Simulation summary

- Au(111) [Fm-3m]/InPO4(011) [Cmcm] contact: r²SCAN+rVV10 with HSE06 band edges (remark: this method failed a lab check: a barrier's change between two metals on one substrate) n-SBH 1.83 eV, p-SBH 2.70 eV